First-principles data

In2GeSiO7 in Cm, monoclinic, under biaxial strain of -1% in the (010) plane | PBEsol | electron band mass 0.30 m₀
HPbOCl in Pnma, orthorhombic, +6.75% shear, axes [001] and [010] | rev-vdW-DF2 | electron band mass 0.85 m₀
Ga3TeSeS, 2D sheet, +0.75% in-plane biaxial strain | PBE | electron band mass 0.19 m₀
MgCdZnSe3 in P3m1 | PBE+D3(BJ) | electron band mass 0.11 m₀
GaInS2 in P6_3mc, hexagonal | LDA | electron band mass 0.14 m₀
Zr2HfO6 in Immm, orthorhombic, at 1.5 GPa | PBEsol | electron band mass 0.79 m₀
H2NiSO5 in C2/c, monoclinic, +1% strain applied along the [001] axis | PBE (remark: doubtful) | electron band mass 4.41 m₀
ZnSn2CaO4 in I4mm, tetragonal | PBE+D3(BJ) | electron band mass 0.36 m₀
MgSiAs2O8 in Amm2, orthorhombic, -2% strain applied along the [010] axis | r2SCAN | electron band mass 0.42 m₀
PbBi2SnO6 in R32 | PBEsol | electron band mass 1.37 m₀
Zn2HgBeTe4 in C2, monoclinic, under biaxial strain of +1.6% in the (001) plane | PBE+D3(BJ) (remark: doubtful: the cell isn't fully relaxed) | electron band mass 0.09 m₀
AlIn3O6 in R3, rhombohedral, under biaxial strain of +2% in the (10-10) plane | LDA | electron band mass 0.21 m₀
GeSi2C3 in P6_3mc, hexagonal, -2.4% biaxial strain parallel to (11-20), zero out-of-plane strain | GLLB-SC | electron band mass 0.43 m₀
Mg2Sn3O8 in P63mc | r²SCAN+rVV10 | electron band mass 0.29 m₀
TiSiO4 (titanium orthosilicate) in P2, monoclinic, -2.4% strain applied along the [010] axis | PBEsol | electron band mass 1.68 m₀
CdZnSeTe in Pmm2, orthorhombic, +2% strain applied along the [010] axis | GLLB-SC | electron band mass 0.10 m₀